compound	case	method	shortest Pt-Cu distance from the solute [Å]	Bader charge on the Pt solute atom [e]	V_Voronoi of the Pt solute [Å3]
fcc Cu symmetric tilt Σ5 (310)/[001] GB with Pt solute	most favorable segregation site, 1 solute per 0.81 nm²	r²SCAN	2.62	-0.60	14.4